With r²SCAN, we obtain for monoclinic Ru2Sm3Ge4 (C2/m) (remark: 4f moments left out) a total magnetic moment per atom of 0.00 μ_B/atom.

Calculations on BaAg2BiSb (P4/nmm) with r2SCAN+rVV10 yield a total magnetic moment per atom of 0.00 μ_B/atom.

With r²SCAN, we obtain for triclinic Na4SeO5 (P-1) a total magnetic moment per atom of 0.00 μ_B/atom.

With r²SCAN, we obtain for monoclinic BiLa6Se3 (P21/m) (remark: the magnetic order is undecided) a total magnetic moment per atom of 0.14 μ_B/atom.

Calculations on LaAgOSe (P4/nmm) with r²SCAN yield a total magnetic moment per atom of 0.00 μ_B/atom.

Calculations on monoclinic Cu15Sr8TlO16 (C2/m) with HSE06 yield a total magnetic moment per atom of 0.00 μ_B/atom.

With r²SCAN, we obtain for MgCo2Ge2 (I4/mmm) a total magnetic moment per atom of 0.00 μ_B/atom.

Calculations on B2 YZn (Pm-3m) with PBEsol yield a total magnetic moment per atom of 0.00 μ_B/atom.